First-principles data

β-ZrF<sub>4</sub> (-111) surface, ligand transfer F* + SnCl4 → Cl* + SnFCl3, which hands Cl to a top Zr atom (originally bonded to 6 F), A = 1.80 nm² per surface cell | r2SCAN+rVV10 (remark: the saddle may be that of another motion) | Cl-Zr separation at the saddle point (bond formed in the reaction) 2.38 Å | Sn-F separation at the saddle point (bond formed in the reaction) 1.97 Å | tin-chlorine distance in the transition-state geometry, for the bond that breaks 3.70 Å | fluorine-zirconium distance in the transition-state geometry, for the bond that breaks 2.29 Å | ν<sub>imag</sub> of the transition state (lower bound) 13 cm-1